Formula  Space group  Functional  Result
NiPtCuIn  F-43m  r2SCAN  density of states at the Fermi level with spin-orbit coupling 0.54 per eV per atom
Ce2Ru2Sn  Cmmm  r2SCAN  density of states at the Fermi level with spin-orbit coupling 0.70 per eV per atom
Sc<sub>4</sub>SnSbO  Cmcm, orthorhombic  r2SCAN  density of states at the Fermi level with spin-orbit coupling 0.61 per eV per atom
Ti<sub>5</sub>W  P-62m, hexagonal  r2SCAN  density of states at the Fermi level with spin-orbit coupling 1.38 per eV per atom; cohesive energy E<sub>c</sub> including the spin-orbit interaction 5.01 eV/atom
Ni<sub>5</sub>Ir  Amm2, orthorhombic  r2SCAN  density of states at the Fermi level with spin-orbit coupling 1.31 per eV per atom; cohesive energy E<sub>c</sub> including the spin-orbit interaction 4.82 eV/atom
Hf<sub>8</sub>NiIr<sub>3</sub>  C222, orthorhombic  r2SCAN  density of states at the Fermi level with spin-orbit coupling 0.90 per eV per atom; cohesive energy E<sub>c</sub> including the spin-orbit interaction 6.64 eV/atom
Sc<sub>6</sub>FeSb<sub>2</sub>  P-62m, hexagonal  r2SCAN  density of states at the Fermi level with spin-orbit coupling 0.65 per eV per atom
Cu2AuBr4  P-42m  r2SCAN+rVV10  density of states at the Fermi level with spin-orbit coupling 0.83 per eV per atom
Pt<sub>2</sub>CoGe  Fmmm, orthorhombic  r2SCAN  density of states at the Fermi level with spin-orbit coupling 0.23 per eV per atom
LiAcNp2N4  Cmcm  r2SCAN  density of states at the Fermi level with spin-orbit coupling 0.13 per eV per atom
NbPd4Au2  P1  r2SCAN  density of states at the Fermi level with spin-orbit coupling 0.53 per eV per atom
PdPtB  P2/m, monoclinic  r2SCAN  density of states at the Fermi level with spin-orbit coupling 0.24 per eV per atom
Ti<sub>2</sub>RhAu  P4/mmm, tetragonal  r2SCAN  density of states at the Fermi level with spin-orbit coupling 0.69 per eV per atom
FeAm4OS6  P63mc  r2SCAN  density of states at the Fermi level with spin-orbit coupling 1.10 per eV per atom
Mn<sub>4</sub>Ir<sub>2</sub>GaSi  P-4m2, tetragonal  r2SCAN  density of states at the Fermi level with spin-orbit coupling 0.22 per eV per atom
Fe<sub>3</sub>Ir<sub>13</sub>  Amm2, orthorhombic  r2SCAN  density of states at the Fermi level with spin-orbit coupling 0.82 per eV per atom; cohesive energy E<sub>c</sub> including the spin-orbit interaction 6.12 eV/atom